DFT results

LiZrPtGa (F4̄3m, #216) (+4.5% biaxial strain in the (001) plane, other dimensions held) was studied in LAK, where its calculated minimum direct energy gap equals 1.862 eV.
Within PBEsol, Al₆Si₅ (R3̄c, #167) (remark: doubtful: two programs disagree under PBEsol) is found to have a calculated minimum direct energy gap of 0.888 eV.